According to DFT (PBEsol), KInTe2 (space group I4/mcm) (on the lattice of TlInTe2) has a calculated direct band gap of 1.133 eV.